Computed values

With HISS+SOC, we obtain for a (010) surface slab of Pd₄InSb₃ (slab thickness of about 11 Å, indexed in the ordered cell, Sb atoms nearest the surface replaced with P) a density of states within about 0.2 eV of the Fermi energy of 0.291 states/eV per atom.

With LDA, we obtain for the (001) surface of K2IrO4 [C2/m] (5.8 Å film) a density of states within about 0.2 eV of the Fermi energy of 0.669 states/eV per atom.

With HSE06, we obtain for a (110) surface slab of ZnPdMg₃ (slab thickness of about 9 Å, indexed in the ordered cell, Mg atoms nearest the surface replaced with Al) a density of states within about 0.2 eV of the Fermi energy of 0.287 states/eV per atom.

With r2SCAN, we obtain for the (110) surface of Al₄ScY₅ [#123] (5.0 Å slab) (remark: doubtful) a density of states within about 0.2 eV of the Fermi energy of 0.969 states/eV per atom.

Calculations on the (110) surface of Pt₄Co [#87] (8.6 Å slab) with PBEsol yield a density of states within about 0.2 eV of the Fermi energy of 1.506 states/eV per atom, a spin polarization around the Fermi energy of -19.80 % and a largest on-site spin moment of 2.019 Bohr magnetons.

With r2SCAN, we obtain for Rh₃TiZr₂ [#71] a density of states within about 0.2 eV of the Fermi energy of 0.437 states/eV per atom.

Calculations on the (112̄0) surface of In₂Pd₄ZrHf [#187] (4.5 Å slab) with r2SCAN yield a density of states within about 0.2 eV of the Fermi energy of 0.691 states/eV per atom.

With PBEsol, we obtain for a (101̄0) surface slab of Al₃PdY₃Si₂ (around 12 Å in thickness, indices relative to the ordered structure's axes) a density of states within about 0.2 eV of the Fermi energy of 0.310 states/eV per atom.

With HSE06, we obtain for the (010) surface of CuNiYLa [#38] (11.3 Å slab) a density of states within about 0.2 eV of the Fermi energy of 0.585 states/eV per atom.

With r2SCAN, we obtain for the (100) surface of TiTa2Nb2 [C2/m] (20.0 Å film) a density of states within about 0.2 eV of the Fermi energy of 1.355 states/eV per atom.

With LDA (VWN), we obtain for InAgAu₂ [#119] a density of states within about 0.2 eV of the Fermi energy of 0.293 states/eV per atom and a mean carrier speed at the Fermi energy of 10.73 10⁵ m/s.

Calculations on the (100) surface of TiZrN [#31] (4.7 Å slab) with PBEsol yield a density of states within about 0.2 eV of the Fermi energy of 1.014 states/eV per atom.

Calculations on a (100) film of NbIr2Cu (about 8 Å thick ({110} on the underlying tetragonal axes)) with vdW-DF3-opt1 yield a density of states within about 0.2 eV of the Fermi energy of 0.875 states/eV per atom.

Calculations on the (101̄0) surface of AlYMg [#194] (4.4 Å slab) with PBEsol yield a density of states within about 0.2 eV of the Fermi energy of 1.093 states/eV per atom.

Calculations on a (010) surface slab of In₅P₂Sb₃ (around 9 Å in thickness, indices relative to the ordered structure's axes) with r2SCAN yield a density of states within about 0.2 eV of the Fermi energy of 0.529 states/eV per atom.

With r2SCAN, we obtain for the (010) surface of Y6Rh5Cu [Cmmm] (7.2 Å film) (remark: doubtful) a density of states within about 0.2 eV of the Fermi energy of 0.612 states/eV per atom.

Calculations on the (100) surface of ZnNiCoTi [#119] (7.7 Å slab) with PBEsol yield a density of states within about 0.2 eV of the Fermi energy of 0.808 states/eV per atom.

Calculations on the (110) surface of Mo₄W₅Nb [#123] (4.5 Å slab) with PBEsol yield a density of states within about 0.2 eV of the Fermi energy of 0.976 states/eV per atom.

Calculations on the (110) surface of Mg4Sc3Ag [P4/mmm] (12.3 Å film) with PBEsol yield a density of states within about 0.2 eV of the Fermi energy of 1.021 states/eV per atom.

Calculations on the (010) surface of Ni₂Sc₂Si [#15] (5.0 Å slab) with r2SCAN yield a density of states within about 0.2 eV of the Fermi energy of 0.718 states/eV per atom.

Calculations on the (11-20) surface of LaAlSi2 [P-3m1] (4.2 Å film) with rev-vdW-DF2 yield a density of states within about 0.2 eV of the Fermi energy of 0.592 states/eV per atom.

Calculations on TiNb5 [Cmmm] with PBEsol yield a density of states within about 0.2 eV of the Fermi energy of 1.549 states/eV per atom, a polycrystalline shear modulus in the Voigt-Reuss-Hill approximation of 31.96 GPa, a Young's modulus (Voigt–Reuss–Hill average) of 90.16 GPa, a VRH Poisson's ratio of 0.411, a polycrystalline longitudinal elastic wave velocity v_l of 5.073 km/s and a transverse sound velocity v_t of the polycrystalline aggregate of 1.976 km/s.

With r2SCAN, we obtain for the (111) surface of selenium (Se) [#221] (6.4 Å slab) a density of states within about 0.2 eV of the Fermi energy of 0.632 states/eV per atom.

With r2SCAN, we obtain for the (100) surface of InIr [#12] (6.5 Å slab) (remark: doubtful: the cells may differ in a second way, such as a distortion that only some of them made, so their differences needn't come from the stated change) a density of states within about 0.2 eV of the Fermi energy of 0.572 states/eV per atom.